Simulation summary

amorphous Si2N2O with NH2, OH and NH surface densities of 1.7, 3.4 and 3.4 nm⁻², respectively, etch step (*NH)(*O)Si(OH)2 + H2O(g) → (*NH)Si(OH)3 + *OH (H2O breaking the Si-O back bond; once the site has reacted with 1 H2O), at the Si that starts bonded to O at 1.62, O at 1.63, O at 1.66 and N at 1.71 Å, whose 1.66 Å bond breaks, 1.18 nm² cell | transition-state theory on HSE06-D3(BJ)//r2SCAN+rVV10 (remark: r2SCAN+rVV10 missed its lab check on barriers; its edge-sharing tetrahedra may be unusually reactive; one patch of a glass that a learned potential made; one site of one small amorphous model; the surface is metastable, as it has a lower form) | common logarithm of the rate in s⁻¹ per empty site for crossing the barrier from the gas at 1 Torr and 250 °C: -12.0 | common logarithm of the rate in s⁻¹ per empty site for crossing the barrier from the gas at 1 Torr and 600 °C: -6.3 | log10 of the rate constant in s⁻¹ for reaction from the adsorbed state at 25 °C: -23.5 | log10 of the rate constant in s⁻¹ for reaction from the adsorbed state at 250 °C: -8.1 | log10 of the rate constant in s⁻¹ for reaction from the adsorbed state at 600 °C: 0.0
otherwise H-terminated diamond (111) surface, reaction H(g) + SiH2Cl* → SiH2* + HCl(g) (abstraction by a radical) at a surface C atom, a neighbouring C bears H, 0.88 nm² cell | transition-state theory on ωB97M-V//r2SCAN+rVV10 (remark: r2SCAN+rVV10 missed its lab check on barriers) | lg(r/s⁻¹) per free surface site, gas → TS, 1 Torr, 700 °C: 1.8 | lg(r/s⁻¹) per free surface site, gas → TS, 1 Torr, 900 °C: 2.5 | lg(r/s⁻¹) per free surface site, gas → TS, 1 Torr, 1100 °C: 3.0
α-cristobalite SiO2(101) with 4.9 single silanols per nm², reaction O-Mn(C5H5)* + NH3 → O-Mn(NH2)* + CpH (co-reactant's ligand exchange; following O-H* + MnCp2 → O-Mn(C5H5)* + CpH; the grafted Mn is bonded to one O and one OH of the surface), 1.63 nm² cell | transition-state theory on HSE06-D3(BJ)//r2SCAN+rVV10 (remark: r2SCAN+rVV10 missed its lab check on barriers; the products lie above the transition state; the reference surface isn't in its lowest form) | lg(r/s⁻¹) per free surface site, gas → TS, 1 Torr, 200 °C: -1.5 | lg(r/s⁻¹) per free surface site, gas → TS, 1 Torr, 300 °C: -0.9 | lg(r/s⁻¹) per free surface site, gas → TS, 1 Torr, 400 °C: -0.4 | log10 of the rate constant in s⁻¹ from the adsorbed state at 100 °C: -4.4 | log10 of the rate constant in s⁻¹ from the adsorbed state at 200 °C: -0.9 | log10 of the rate constant in s⁻¹ from the adsorbed state at 300 °C: 1.4
H-terminated Ge(001)-(2×1), reaction GeCl2(g) + H* → GeHCl2* (insertion in a surface bond) at a surface Ge atom, 2.56 nm² cell | transition-state theory on ωB97M-V//r2SCAN+rVV10 with a CCSD(T) cluster correction (remark: not checked against measurements) | lg(r/s⁻¹) per free surface site, gas → TS, 1 Torr, 300 °C: -5.1 | lg(r/s⁻¹) per free surface site, gas → TS, 1 Torr, 400 °C: -4.1 | lg(r/s⁻¹) per free surface site, gas → TS, 1 Torr, 500 °C: -3.3 | log10 of the rate constant in s⁻¹ from the adsorbed state at 300 °C: 1.1 | log10 of the rate constant in s⁻¹ from the adsorbed state at 400 °C: 2.8 | log10 of the rate constant in s⁻¹ from the adsorbed state at 500 °C: 4.1
hydroxylated rutile SnO2(110) with 4.7 terminal and 4.7 bridging OH groups per nm², reaction OH* + NH3 → NH2* + H2O (surface group's replacement), 1.29 nm² cell | transition-state theory on rev-vdW-DF2//r2SCAN+rVV10 (remark: not checked against measurements; sensitive to the slab's thickness) | lg(r/s⁻¹) per free surface site, gas → TS, 1 Torr, 100 °C: -20.1 | lg(r/s⁻¹) per free surface site, gas → TS, 1 Torr, 200 °C: -15.5 | lg(r/s⁻¹) per free surface site, gas → TS, 1 Torr, 300 °C: -12.4 | lg(r/s⁻¹) per free surface site, gas → TS, 1 Torr, 400 °C: -10.3 | log10 of the rate constant in s⁻¹ from the adsorbed state at 100 °C: -16.5 | log10 of the rate constant in s⁻¹ from the adsorbed state at 200 °C: -10.5
clean AlAs(001)-c(4×4)β, reaction GaCl3(g) → GaCl2* + Cl* (dissociative adsorption) at the two atoms of one dimer (bare As and bare As), the dimer is the middle one of its block, 1.28 nm² cell | transition-state theory on rev-vdW-DF2//r2SCAN+rVV10 (remark: r2SCAN+rVV10 missed its lab check on barriers) | log_10 r for barrier crossing from the gas phase (r in s⁻¹ per unoccupied site, p = 1 Torr, T = 400 °C): -3.4 | log_10 r for barrier crossing from the gas phase (r in s⁻¹ per unoccupied site, p = 1 Torr, T = 550 °C): -2.4 | log_10 r for barrier crossing from the gas phase (r in s⁻¹ per unoccupied site, p = 1 Torr, T = 700 °C): -1.6 | log10 of the rate constant (s⁻¹) for reaction from the adsorbed state at 400 °C: 1.9 | log10 of the rate constant (s⁻¹) for reaction from the adsorbed state at 550 °C: 3.9 | log10 of the rate constant (s⁻¹) for reaction from the adsorbed state at 700 °C: 5.3
β-Si3N4(0001) with 6.0 NH2 and 6.0 NH per nm², reaction N-Ta(NH2)(NMe2)3* + NH3 → N-Ta(NH2)2(NMe2)2* + HNMe2 (co-reactant's ligand exchange; following N-H* + Ta(NMe2)5 → N-Ta(NMe2)4* + HNMe2 and then N-Ta(NMe2)4* + NH3 → N-Ta(NH2)(NMe2)3* + HNMe2; the grafted Ta is bonded to one NH of the surface), 1.50 nm² cell | transition-state theory on rev-vdW-DF2//r2SCAN+rVV10 (remark: r2SCAN+rVV10 missed its lab check on barriers) | log_10 r for barrier crossing from the gas phase (r in s⁻¹ per unoccupied site, p = 1 Torr, T = 100 °C): -3.2 | log_10 r for barrier crossing from the gas phase (r in s⁻¹ per unoccupied site, p = 1 Torr, T = 200 °C): -2.2 | log_10 r for barrier crossing from the gas phase (r in s⁻¹ per unoccupied site, p = 1 Torr, T = 300 °C): -1.5 | log_10 r for barrier crossing from the gas phase (r in s⁻¹ per unoccupied site, p = 1 Torr, T = 400 °C): -0.9 | log10 of the rate constant (s⁻¹) for reaction from the adsorbed state at 100 °C: 4.0 | log10 of the rate constant (s⁻¹) for reaction from the adsorbed state at 200 °C: 5.9
Cl-covered monoclinic HfO2(-111), 9.2 Cl atoms/nm², ligand transfer Cl* + CF3COOH → CF3COO* + HCl, which hands CF3COO to a top Hf atom (originally bonded to 4 O and 3 Cl), 1.31 nm² cell | transition-state theory on HSE06-D3(BJ)//r2SCAN+rVV10 (remark: r2SCAN+rVV10 missed its lab check on barriers; a lower path may exist; includes the strain of a crowded layer) | log10 of the pseudo-first-order rate constant in s⁻¹ per free site, from the gas at 1 Torr and 150 °C: -11.5 | log10 of the pseudo-first-order rate constant in s⁻¹ per free site, from the gas at 1 Torr and 250 °C: -9.3 | log10 of the pseudo-first-order rate constant in s⁻¹ per free site, from the gas at 1 Torr and 350 °C: -7.8 | log10 of the rate constant (s⁻¹) from the adsorbed state at 150 °C: -5.4 | log10 of the rate constant (s⁻¹) from the adsorbed state at 250 °C: -2.1 | log10 of the rate constant (s⁻¹) from the adsorbed state at 350 °C: 0.1
β-phase Ga2O3(010) surface after hydroxylation, with areal densities of 5.8 nm⁻² for terminal OH and 5.8 nm⁻² for bridging OH, reaction O-SnMe3* + H2O → O-SnMe2(OH)* + CH4 (co-reactant's ligand exchange; following O-H* + SnMe4 → O-SnMe3* + CH4; the grafted Sn is bonded to one O of the surface), 1.37 nm² cell | transition-state theory on rev-vdW-DF2//r2SCAN+rVV10 (remark: r2SCAN+rVV10 missed its lab check on barriers) | lg(r/s⁻¹) per free surface site, gas → TS, 1 Torr, 100 °C: -5.9 | lg(r/s⁻¹) per free surface site, gas → TS, 1 Torr, 200 °C: -4.5 | lg(r/s⁻¹) per free surface site, gas → TS, 1 Torr, 300 °C: -3.6 | lg(r/s⁻¹) per free surface site, gas → TS, 1 Torr, 400 °C: -2.9 | log10 of the rate constant in s⁻¹ from the adsorbed state at 100 °C: -4.4 | log10 of the rate constant in s⁻¹ from the adsorbed state at 200 °C: -0.9
SiC (4H polytype, (11-20) face, H-covered), reaction Al(CH3)3(g) + H* → Al(CH3)2* + CH4(g) (exchange with a surface group; the two bonds swap partners) at a surface Si atom, 1.07 nm² cell | transition-state theory on HSE06-D3(BJ)//r2SCAN+rVV10 with a CCSD(T) cluster correction (remark: not checked against measurements) | log_10 r for barrier crossing from the gas phase (r in s⁻¹ per unoccupied site, p = 1 Torr, T = 1100 °C): -3.6 | log_10 r for barrier crossing from the gas phase (r in s⁻¹ per unoccupied site, p = 1 Torr, T = 1350 °C): -2.8 | log_10 r for barrier crossing from the gas phase (r in s⁻¹ per unoccupied site, p = 1 Torr, T = 1600 °C): -2.2 | log10 of the rate constant (s⁻¹) for reaction from the adsorbed state at 1100 °C: 5.4 | log10 of the rate constant (s⁻¹) for reaction from the adsorbed state at 1350 °C: 6.4 | log10 of the rate constant (s⁻¹) for reaction from the adsorbed state at 1600 °C: 7.2
ZnF2(110), ligand transfer F* + SOCl2 → Cl* + SOFCl, which hands Cl to a top Zn atom (originally bonded to 5 F), 1.65 nm² cell | transition-state theory on rev-vdW-DF2//r2SCAN+rVV10 (remark: r2SCAN+rVV10 missed its lab check on barriers; a lower path may exist; the products lie above the transition state) | log10 of the pseudo-first-order rate constant in s⁻¹ per free site, from the gas at 1 Torr and 150 °C: 2.2 | log10 of the pseudo-first-order rate constant in s⁻¹ per free site, from the gas at 1 Torr and 250 °C: 1.9 | log10 of the pseudo-first-order rate constant in s⁻¹ per free site, from the gas at 1 Torr and 350 °C: 1.8 | log10 of the rate constant (s⁻¹) from the adsorbed state at 150 °C: 4.6 | log10 of the rate constant (s⁻¹) from the adsorbed state at 250 °C: 6.2 | log10 of the rate constant (s⁻¹) from the adsorbed state at 350 °C: 7.3
fluorinated (-111) surface of monoclinic ZrO2 with 18.0 F atoms per nm², ligand transfer F* + AlCl(CH3)2 → Cl* + AlF(CH3)2, which hands Cl to a top Zr atom (originally bonded to 5 F and 3 O; already with 2 Cl in place of as many F), 1.33 nm² cell | transition-state theory on ωB97M-V//r2SCAN+rVV10 (remark: r2SCAN+rVV10 missed its lab check on barriers; the products lie above the transition state; the starting surface has a lower form; the surface is metastable, as it has a lower form) | log10 of the pseudo-first-order rate constant in s⁻¹ per free site, from the gas at 1 Torr and 350 °C: 4.2 | log10 of the rate constant (s⁻¹) from the adsorbed state at 150 °C: 2.7 | log10 of the rate constant (s⁻¹) from the adsorbed state at 250 °C: 4.5 | log10 of the rate constant (s⁻¹) from the adsorbed state at 350 °C: 5.7
HfF4(100), ligand transfer F* + TiCl4 → Cl* + TiFCl3, which hands Cl to a top Hf atom (originally bonded to 6 F; already with 1 Cl in place of as many F), 1.52 nm² cell | transition-state theory on rev-vdW-DF2//r2SCAN+rVV10 (remark: r2SCAN+rVV10 missed its lab check on barriers; a lower path may exist; the barrier may be largely the molecule's release from another site) | log10 of the pseudo-first-order rate constant in s⁻¹ per free site, from the gas at 1 Torr and 150 °C: -6.1 | log10 of the pseudo-first-order rate constant in s⁻¹ per free site, from the gas at 1 Torr and 250 °C: -4.8 | log10 of the pseudo-first-order rate constant in s⁻¹ per free site, from the gas at 1 Torr and 350 °C: -3.9 | log10 of the rate constant (s⁻¹) from the adsorbed state at 150 °C: 1.2 | log10 of the rate constant (s⁻¹) from the adsorbed state at 250 °C: 3.5 | log10 of the rate constant (s⁻¹) from the adsorbed state at 350 °C: 5.1
adsorbate-free α-Al2O3(0001), etch step NF3(g) → F (on 1 Al) + NF2 (on 1 O), with the surface's O-Al and O-Al formed (NF3 breaking its N-F bond), 1.37 nm² cell | transition-state theory on rev-vdW-DF2//r2SCAN+rVV10 (remark: not checked against measurements; a lower path may exist) | log10 of the pseudo-first-order rate constant in s⁻¹ per free site, from the gas at 1 Torr and 25 °C: 3.9 | log10 of the pseudo-first-order rate constant in s⁻¹ per free site, from the gas at 1 Torr and 250 °C: 3.2 | log10 of the pseudo-first-order rate constant in s⁻¹ per free site, from the gas at 1 Torr and 600 °C: 3.0 | log10 of the rate constant (s⁻¹) from the adsorbed state at 25 °C: 8.5 | log10 of the rate constant (s⁻¹) from the adsorbed state at 250 °C: 10.6 | log10 of the rate constant (s⁻¹) from the adsorbed state at 600 °C: 11.7
Si0.5Ge0.5(100) with Si–Ge dimers carrying OH on Si and H on Ge, on alternate sides of the row, etch step (*GeH)(*Si)2Si(OH) + HF(g) → (*Si)2SiF(OH) + *GeH2 (HF breaking the Si-Ge dimer bond), at a site where one Si atom starts bonded to O at 1.66, Si at 2.35, Si at 2.37, Ge at 2.47 Å, 1.22 nm² cell | transition-state theory on rev-vdW-DF2//r2SCAN+rVV10 (remark: r2SCAN+rVV10 missed its lab check on barriers; one random arrangement of the alloy) | log10 of the pseudo-first-order rate constant in s⁻¹ per free site, from the gas at 1 Torr and 250 °C: -5.0 | log10 of the pseudo-first-order rate constant in s⁻¹ per free site, from the gas at 1 Torr and 600 °C: -1.7 | log10 of the rate constant (s⁻¹) from the adsorbed state at 25 °C: -11.1 | log10 of the rate constant (s⁻¹) from the adsorbed state at 250 °C: -0.8 | log10 of the rate constant (s⁻¹) from the adsorbed state at 600 °C: 4.7
CuCl(110) facet, ligand transfer Cl* + HI → I* + HCl, which hands I to a top Cu atom (originally bonded to 3 Cl), 1.60 nm² cell | transition-state theory on r2SCAN+rVV10 (remark: this method missed its lab check on barriers; a lower path may exist; the whole slab distorted, so it may not be the real surface) | log10 of the pseudo-first-order rate constant in s⁻¹ per free site, from the gas at 1 Torr and 150 °C: 4.2 | log10 of the pseudo-first-order rate constant in s⁻¹ per free site, from the gas at 1 Torr and 250 °C: 3.7 | log10 of the pseudo-first-order rate constant in s⁻¹ per free site, from the gas at 1 Torr and 350 °C: 3.4 | log10 of the rate constant (s⁻¹) from the adsorbed state at 150 °C: 9.3 | log10 of the rate constant (s⁻¹) from the adsorbed state at 250 °C: 9.7 | log10 of the rate constant (s⁻¹) from the adsorbed state at 350 °C: 10.1
(2×2) reconstruction of clean InAs(111)B, reaction Zn(C2H5)2(g) → ZnC2H5* + C2H5* (dissociative adsorption) at two atoms of one trimer (bare As and bare As), 1.92 nm² cell | transition-state theory on HSE06-D3(BJ)//r2SCAN+rVV10 (remark: r2SCAN+rVV10 missed its lab check on barriers) | lg(r/s⁻¹) per free surface site, gas → TS, 1 Torr, 400 °C: 0.2 | lg(r/s⁻¹) per free surface site, gas → TS, 1 Torr, 550 °C: 0.3 | lg(r/s⁻¹) per free surface site, gas → TS, 1 Torr, 700 °C: 0.4 | log10 of the rate constant in s⁻¹ from the adsorbed state at 400 °C: 6.5 | log10 of the rate constant in s⁻¹ from the adsorbed state at 550 °C: 7.6 | log10 of the rate constant in s⁻¹ from the adsorbed state at 700 °C: 8.4
pristine GaSb(110) surface, etch step *Ga + *SbH2 + HF(g) → *Ga-F + SbH3(g) (HF turning SbH2 into SbH3; once the site has reacted with 2 HF), 1.58 nm² cell | transition-state theory on r2SCAN+rVV10 (remark: not checked against measurements; a higher saddle may lie on the way; the products lie above the transition state; the reference surface relaxed to a lower form) | log10 of the pseudo-first-order rate constant in s⁻¹ per free site, from the gas at 1 Torr and 25 °C: -1.5 | log10 of the pseudo-first-order rate constant in s⁻¹ per free site, from the gas at 1 Torr and 250 °C: 0.1 | log10 of the pseudo-first-order rate constant in s⁻¹ per free site, from the gas at 1 Torr and 600 °C: 1.0 | log10 of the rate constant (s⁻¹) from the adsorbed state at 25 °C: 0.2 | log10 of the rate constant (s⁻¹) from the adsorbed state at 250 °C: 5.2 | log10 of the rate constant (s⁻¹) from the adsorbed state at 600 °C: 7.9
amorphous InGaZnO4 with 6.9 OH per nm², reaction O-H* + InCp → O-In* + CpH (first ligand exchange), 1.16 nm² cell | transition-state theory on HSE06-D3(BJ)//r2SCAN+rVV10 (remark: r2SCAN+rVV10 missed its lab check on barriers; a higher saddle may lie on the way; one patch of a glass that a learned potential made) | log_10 r for barrier crossing from the gas phase (r in s⁻¹ per unoccupied site, p = 1 Torr, T = 100 °C): 4.5 | log_10 r for barrier crossing from the gas phase (r in s⁻¹ per unoccupied site, p = 1 Torr, T = 200 °C): 3.9 | log_10 r for barrier crossing from the gas phase (r in s⁻¹ per unoccupied site, p = 1 Torr, T = 300 °C): 3.5 | log_10 r for barrier crossing from the gas phase (r in s⁻¹ per unoccupied site, p = 1 Torr, T = 400 °C): 3.2 | log10 of the rate constant (s⁻¹) for reaction from the adsorbed state at 100 °C: 4.8 | log10 of the rate constant (s⁻¹) for reaction from the adsorbed state at 200 °C: 6.6
hydroxylated bixbyite In2O3(111) with 3.4 bridging OH/nm², reaction O-ZnMe* + H2O → O-Zn(OH)* + CH4 (co-reactant's ligand exchange; following O-H* + ZnMe2 → O-ZnMe* + CH4; the grafted Zn is bonded to one O and one OH of the surface), 1.78 nm² cell | transition-state theory on ωB97M-V//r2SCAN+rVV10 (remark: r2SCAN+rVV10 missed its lab check on barriers) | lg(r/s⁻¹) per free surface site, gas → TS, 1 Torr, 200 °C: -2.7 | lg(r/s⁻¹) per free surface site, gas → TS, 1 Torr, 300 °C: -2.0 | lg(r/s⁻¹) per free surface site, gas → TS, 1 Torr, 400 °C: -1.4 | log10 of the rate constant in s⁻¹ from the adsorbed state at 100 °C: -5.7 | log10 of the rate constant in s⁻¹ from the adsorbed state at 200 °C: -1.8 | log10 of the rate constant in s⁻¹ from the adsorbed state at 300 °C: 0.7
hydrogen-terminated silicon (111) with one Si-H bond per top-layer atom, etch step (*Si)SiI3 + HF(g) → *SiH + SiI3F(g) (HF breaking the last Si-Si back bond), 1.15 nm² cell | transition-state theory on HSE06-D3(BJ)//r2SCAN+rVV10 (remark: r2SCAN+rVV10 missed its lab check on barriers; a lower path may exist) | common logarithm of the rate in s⁻¹ per empty site for crossing the barrier from the gas at 1 Torr and 25 °C: -30.1 | common logarithm of the rate in s⁻¹ per empty site for crossing the barrier from the gas at 1 Torr and 250 °C: -16.0 | common logarithm of the rate in s⁻¹ per empty site for crossing the barrier from the gas at 1 Torr and 600 °C: -8.3 | log10 of the rate constant in s⁻¹ for reaction from the adsorbed state at 25 °C: -24.3 | log10 of the rate constant in s⁻¹ for reaction from the adsorbed state at 250 °C: -9.0
β-ZrF4(100) with one added ZrF4 unit, ligand transfer F* + AlCl(CH3)2 → CH3* + AlFCl(CH3), which hands CH3 to the added Zr atom (originally bonded to 6 F), 1.54 nm² cell | transition-state theory on r2SCAN+rVV10 (remark: this method missed its lab check on barriers; a higher saddle may lie on the way; a lower path may exist; a surface atom is also pulled from its site; the products lie above the transition state) | log10 of the pseudo-first-order rate constant in s⁻¹ per free site, from the gas at 1 Torr and 350 °C: 2.0 | log10 of the rate constant (s⁻¹) from the adsorbed state at 150 °C: -1.4 | log10 of the rate constant (s⁻¹) from the adsorbed state at 250 °C: 0.9 | log10 of the rate constant (s⁻¹) from the adsorbed state at 350 °C: 2.5
clean In0.5Ga0.5As(110), etch step *GaCl + HCl(g) → *GaCl-Cl + H (on 1 As), where Cl is shared with In (HCl splitting its H-Cl bond; once the site has reacted with 1 HCl), 1.46 nm² cell | transition-state theory on rev-vdW-DF2//r2SCAN+rVV10 (remark: not checked against measurements; a barrierless path may exist; the alloy is an ordered stand-in; the molecule first splits at other atoms) | common logarithm of the rate in s⁻¹ per empty site for crossing the barrier from the gas at 1 Torr and 600 °C: 4.8 | lg k, k in s⁻¹, from an intermediate at 25 °C: 5.2 | lg k, k in s⁻¹, from an intermediate at 250 °C: 8.4 | lg k, k in s⁻¹, from an intermediate at 600 °C: 10.1
H-terminated Ge(001)-(2×1), reaction SnH4(g) + H* → SnH3* + H2(g) (exchange with a surface group; the two bonds swap partners) at a surface Sn atom next to Ge, 2.56 nm² cell | transition-state theory on ωB97M-V//r2SCAN+rVV10 with a CCSD(T) cluster correction (remark: not checked against measurements) | lg(r/s⁻¹) per free surface site, gas → TS, 1 Torr, 300 °C: -9.8 | lg(r/s⁻¹) per free surface site, gas → TS, 1 Torr, 400 °C: -7.9 | lg(r/s⁻¹) per free surface site, gas → TS, 1 Torr, 500 °C: -6.5 | log10 of the rate constant in s⁻¹ from the adsorbed state at 300 °C: -2.5 | log10 of the rate constant in s⁻¹ from the adsorbed state at 400 °C: -0.3 | log10 of the rate constant in s⁻¹ from the adsorbed state at 500 °C: 1.3